DFT results

Q: What does DFT (PBE) give for Cd2ZnS2Se (P3m1) (+1.5% biaxial strain in the (0001) plane)?
A: The conduction-band effective mass is 0.11 m₀.